DFT results

[DFT-r2SCAN] MgZrNb2O8 (P2, No. 3): mean atomic volume = 11.6 A^3/atom